First-principles data

Compound & Space group & System & Functional & Remark & Result \\
\hline
ordered Si$_{0.5}$Ge$_{0.5}$ & Cc, no. 9 & -2% biaxial strain in the (010) plane & CHGNet 0.3.0 (machine-learned potential) & - & energy difference ΔE with respect to the unstrained lattice 3.306 meV per atom; average in-plane stress (tensile positive) -1.231 GPa \\
MgNiH$_{2}$ & P4/mmm, no. 123 & +3% biaxial strain in the (001) plane, other dimensions held & PET-OMAD-S (machine-learned potential) & - & energy difference ΔE with respect to the unstrained lattice 12.48 meV per atom; average in-plane stress (tensile positive) 7.444 GPa \\
K$_{2}$TaSbO$_{6}$ & P4/mmm, no. 123 & +3% uniaxial strain along [110] & DFT (PBEsol) & - & energy difference ΔE with respect to the unstrained lattice 9.358 meV per atom; uniaxial stress (tension positive) 8.086 GPa \\
PdAg2Cu3Sn2 & Pm & -1.6% uniaxial strain along [100] & DFT-LDA & doubtful & energy difference ΔE with respect to the unstrained lattice 1.025 meV per atom \\
CaF2 & Fm-3m & +1% uniaxial strain along [001] & PET-OMat-S (machine-learned potential) & - & energy difference ΔE with respect to the unstrained lattice 0.607 meV per atom; uniaxial stress (tension positive) 1.380 GPa \\
In3Ga2AlAs6 & P-4m2 & +3.6% uniaxial strain along [100] & DFT (PBEsol) & - & energy difference ΔE with respect to the unstrained lattice 8.162 meV per atom; uniaxial stress (tension positive) 2.839 GPa \\
ordered Si$_{0.375}$Ge$_{0.625}$ & Pm, no. 6 & +2% biaxial strain in the (010) plane & PET-MAD-S 1.6 (machine-learned potential) & - & energy difference ΔE with respect to the unstrained lattice 8.541 meV per atom; average in-plane stress (tensile positive) 3.072 GPa \\
Nb$_{2}$RuIrO$_{8}$ & Cmmm, no. 65 & -3% uniaxial strain along [010] & SevenNet-0 (machine-learned potential) & - & energy difference ΔE with respect to the unstrained lattice 9.828 meV per atom; uniaxial stress (tension positive) -9.290 GPa \\
filled skutterudite LaFe$_{4}$P$_{12}$ & - & +2.25% biaxial strain in the (001) plane, other dimensions held & DFT (PBEsol) & - & energy difference ΔE with respect to the unstrained lattice 17.80 meV per atom; average in-plane stress (tensile positive) 8.737 GPa \\
Hf$_{2}$TiGeO$_{8}$ & Cm, no. 8 & -0.5% biaxial strain in the (001) plane & SevenNet-0 (machine-learned potential) & - & energy difference ΔE with respect to the unstrained lattice 0.570 meV per atom; average in-plane stress (tensile positive) -1.383 GPa \\
Ta$_{2}$NbCrN$_{4}$ & P3m1, no. 156 & -2.25% biaxial strain in the (11-20) plane & SevenNet-0 (machine-learned potential) & doubtful: it relaxed to a cell whose proportions differ from the given one's by over 8% & energy difference ΔE with respect to the unstrained lattice 7.993 meV per atom; average in-plane stress (tensile positive) -4.310 GPa \\
InScAl$_{2}$O$_{6}$ & P2$_{1}$/c, no. 14 & +1% biaxial strain in the (001) plane, other dimensions held & PET-MAD-S 1.6 (machine-learned potential) & - & energy difference ΔE with respect to the unstrained lattice 2.347 meV per atom; average in-plane stress (tensile positive) 3.346 GPa \\
CsCl-type cesium bromide & - & -2.4% biaxial strain in the (110) plane & PET-OMAD-S (machine-learned potential) & - & energy difference ΔE with respect to the unstrained lattice 4.651 meV per atom; average in-plane stress (tensile positive) -0.873 GPa \\
Mg$_{7}$SeTe$_{6}$ & R-3m, no. 166 & +2.4% biaxial strain in the (0001) plane, other dimensions held & PET-OMat-S+D3(BJ) (machine-learned potential) & - & energy difference ΔE with respect to the unstrained lattice 10.79 meV per atom; average in-plane stress (tensile positive) 2.832 GPa \\
ordered Sn$_{0.25}$Ge$_{0.75}$ & P-6m2, no. 187 & +2% biaxial strain in the (0001) plane & PET-MAD-S 1.6+D3(BJ) (machine-learned potential) & - & energy difference ΔE with respect to the unstrained lattice 7.170 meV per atom; average in-plane stress (tensile positive) 2.179 GPa \\
LiH & Fm-3m & +3.6% shear strain between [110] and [001] & DFT (PBEsol) & - & energy difference ΔE with respect to the unstrained lattice 1.548 meV per atom; shear component of the stress tensor 1.755 GPa \\